Computed values

[r²SCAN] amorphous InGaZnO4 (a-InGaZnO4), O atom (bonded to 1 In, 1 Ga and 1 Zn; 1.66 Å from the defect) at interstitial H (charge -1; as a hydroxyl; nearest metals Zn at 2.3 Å, Ga at 2.5 Å, Zn at 2.8 Å, Ga at 2.9 Å and Ga at 3.2 Å) (remark: not checked against measurements; a learned potential made the glass; it may ionize in a larger cell; metals trap two of the electrons, and in HSE06 such forms are almost never as stable as charge +1; includes a lasting rearrangement of the glass; without the cell's charged background, about 0.2 eV higher per unit of positive charge; with the core hole its sign may differ): initial-state chemical shift of the O 1s binding energy from its mean in the defect-free film = -0.22 eV, initial-state O 1s core-level shift (CLS) from the same atom's binding energy in the pristine structure = 0.07 eV